formula  space group  case  method  surface energy [J/m²]
tetragonal ordered Hf0.5Zr0.5N  I4_1/amd, tetragonal  (101) surface, slab thickness = 8.1 Å  DFT (PBEsol)  2.40